Computed values

According to DFT-LDA, a film, in (110) orientation, of Zr$_3$RuO (roughly 9 angstroms thick, using the ordered phase's crystallographic axes, outermost zirconium atoms replaced by titanium) has a work function of 3.05 eV.